Simulation summary

Q: What does r2SCAN give for a (001)-oriented surface of Ba1 Ni2 P4 [Cccm, No. 66] (no spin)?
A: The E_surf is 0.63 J/m^2.

Q: What does rev-vdW-DF2 give for Au1 Br6 Cl5 Ga6 [P1, No. 1]?
A: The total magnetic moment per atom is 0.00 μB/atom.

Task: estimate the r2SCAN result for F2 V1 [Pnma, No. 62].
Answer: largest atomic magnetic moment 2.26 μ_B, μ0M 0.00 T and min(E_non-FM) − EFM -11 meV per magnetic atom

Q: What does r2SCAN give for Al1 La1 O4 Sr1 [P4_2/nmc, No. 137]?
A: The G-modulus is 91 GPa and the Young's modulus of elasticity is 228 GPa.

Task: estimate the r2SCAN result for CrVO4-type TiSiO4.
Answer: G-modulus 84 GPa and Young's modulus of elasticity 207 GPa

Q: What does r2SCAN give for a (0001)-oriented surface of C1 S1 Ta2 [P-3m1, No. 164]?
A: The workfunction is 5.39 eV.

Task: estimate the r2SCAN result for Bi12HfO20 [R3].
Answer: volume 17.5 Å³ per atom

Task: estimate the r2SCAN result for Nb1 O7 Sc1 Y2 [Imma, No. 74].
Answer: mass density 5.13 g/cm3 and cohesive energy per atom 7.11 eV per atom